Formula	Symmetry	System	Method	Remark	Electrical resistivity in the T → 0 limit [μΩ-cm]	Concentration-normalised residual resistivity of the defects [μΩ cm per % of sites]
Rh	Fm-3m	randomly placed F atoms on Rh sites, 5.8 per 100 lattice sites, atoms at rest, averaged over directions	LDA + Kubo-Greenwood on PBEsol geometries	many defects may have changed form on relaxing	21.4	3.7
nickel monoaluminide (NiAl)	Pm-3m, cubic	randomly distributed substitutional Mo on Ni sites, mean over directions with stationary atoms, defect-to-lattice-site ratio 2.8:100, or 6% of the nickel positions	r²SCAN + Kubo-Greenwood on PBEsol geometries	-	34.2	12